Simulation summary

| compound | space group | case | method | remark | acceptor level (0/−1) above Ev [eV] | acceptor level (0/−1) below Ec [eV] |
|---|---|---|---|---|---|---|
| NaBS₂O₈ | P2/c | substitutional beryllium impurity at the boron site | HSE06 | further charges may be stable | 1.07 | 7.18 |
| Mg₂SnSiAs₄ | I-4 | substitutional aluminum impurity at the tin site | HSE06 | - | 0.04 | 1.85 |